Ga segregated at the Σ7 (21-30)[0001] symmetric tilt grain boundary in hcp Ru, one solute atom per 0.61 nm² by r2SCAN (remark: not checked against measurements; the host has moments that may be an artifact) -> E<sub>seg</sub>^FS (substitutional site in bulk Ru → most stable site on either fracture surface, negative = bound) -1.96 eV
Ge at the coincidence interface of Ru(0001) with β-Si<sub>3</sub>N<sub>4</sub>(0001), one solute atom per 1.58 nm², matched at 25:3 surface cells, rotated by 30°, Si3N4 strained by 2.6% and 2.6% by r2SCAN (remark: not checked against measurements; an idealized interface, with no sites tried inside the Si3N4; the fracture surfaces are metastable; includes a transfer of charge that parted faces wouldn't have) -> free-surface segregation energy of a substitutional solute in bulk ruthenium, segregated to the Si<sub>3</sub>N<sub>4</sub> fracture surface (negative if bound) -0.22 eV